compound; system; functional; remark; initial-state In 1s binding-energy shift (relative to its element's mean in the defect-free film) [eV]; initial-state In 1s binding-energy shift (relative to the same atom without the defect) [eV]
amorphous InGaZnO4 of low density (5.53 g/cm³); "In atom (bonded to 5 O; to 6 O without the defect; 2.58 Å from the defect) at an O vacancy holding one H (charge -1; as H on metal; the missing O was bonded to 2 In, 1 Ga and 1 Zn; nearest metals Zn at 1.9 Å, Ga at 2.0 Å, In at 2.6 Å, In at 2.8 Å and Ga at 3.2 Å)"; r2SCAN meta-GGA; "not checked against measurements; a learned potential made the glass; metals trap two of the electrons, and in HSE06 such forms are almost never as stable as charge +1; without the cell's charged background, about 0.2 eV higher per unit of positive charge; with the core hole its sign may differ"; 0.41; 0.23
amorphous InGaZnO_x (In/Ga/Zn molar ratio 2/1/1); "In atom (bonded to 5 O; 2.84 Å from the defect) at interstitial H (charge +1; as a hydroxyl; nearest metals Zn at 2.4 Å, In at 2.6 Å, Zn at 2.6 Å, Ga at 2.7 Å and In at 2.8 Å)"; r2SCAN meta-GGA; "not checked against measurements; a learned potential made the glass; includes a lasting rearrangement of the glass; without the cell's charged background, about 0.2 eV higher per unit of positive charge; with the core hole its sign may differ"; 0.08; -0.12